Computed values

HfO₂(001) (monoclinic, fluorinated, bridging F: 7.6 nm⁻²), C atom (in C2H5O; bonded to 3 H and C) of reacted Si(OEt)4 (split into C6H15O3Si (on Hf and O) and C2H5O (on Hf)), coverage 0.95 per nm² by r²SCAN ΔSCF on r²SCAN+rVV10 geometries (remark: its lab check passed, but had no case like this; one of several forms of this termination; the surface is metastable, as it has a lower form; other products may be lower) -> C 1s binding energy (referenced to the vacuum level of the adsorbate-free surface, calibrated to one measured line) 290.18 eV
clean monoclinic ZrO₂(001) slab, C atom (in C2H5O; bonded to 3 H and C) of reacted EtOH (split into C2H5O (on Zr) and H (on O)), coverage 0.93 per nm² by PBEsol ΔSCF on r²SCAN+rVV10 geometries (remark: its lab check passed, but had no case like this; the surface is metastable, as it has a lower form; other products may be lower) -> C 1s binding energy (referenced to the vacuum level of the adsorbate-free surface, calibrated to one measured line) 290.06 eV
α-cristobalite SiO2(101) with 4.9 single silanols per nm², C atom (in C4H10GaO3; bonded to 2 H, C and Ga; one of 2 alike) of the adsorbed product of the step O-GaEt2* + O3 → O-GaEt(CH2CH2-OOOH)* (earlier: GaEt3 binds at O-H and loses Et as C2H6), coverage 0.61 per nm² by HSE06 ΔSCF on r²SCAN+rVV10 geometries (remark: its lab check passed, but had no case like this; the product may have lower forms) -> C 1s binding energy (referenced to the vacuum level of the adsorbate-free surface, calibrated to one measured line) 289.44 eV
Ru(0001) slab with an ordered (2×2) overlayer of O adatoms in threefold hcp positions (¼ monolayer), C atom (in C2H6In; bonded to 3 H and In; one of 2 alike) of the adsorbed product of the step InMe3 → InMe2* + Me*, coverage 0.99 per nm² by PBEsol ΔSCF on r²SCAN+rVV10 geometries (remark: its lab check passed, but had no case like this; the product may have lower forms) -> C 1s binding energy (referenced to the Fermi level, calibrated to one measured line) 284.37 eV
amorphous Al2O3 with 7.2 F per nm², C atom (bonded to 3 H and Si; one of 3 alike) of intact adsorbed SiHMe3, coverage 0.90 per nm² by PBEsol ΔSCF on r²SCAN+rVV10 geometries (remark: its lab check passed, but had no case like this; one small patch, and a learned potential made the glass; the surface is metastable, as it has a lower form) -> C 1s binding energy (referenced to the vacuum level of the adsorbate-free surface, calibrated to one measured line) 290.32 eV
AlN(101̄0) (clean surface), C atom (in C2H5; bonded to 2 H and C, and to Al of the surface) of reacted AlEt3 (split into C4H10Al (on Al and N) and C2H5 (on Al)), coverage 1.08 per nm² by HSE06 ΔSCF on r²SCAN+rVV10 geometries (remark: its lab check passed, but had no case like this; other products may be lower) -> C 1s binding energy (referenced to the vacuum level of the adsorbate-free surface, calibrated to one measured line) 288.24 eV
pristine molybdenum (110) substrate, C atom (bonded to 3 C and O) of intact adsorbed tBuOH, coverage 0.89 per nm² by RPBE ΔSCF on r²SCAN+rVV10 geometries (remark: its lab check passed, but had no case like this) -> C 1s binding energy (referenced to the Fermi level, calibrated to one measured line) 287.01 eV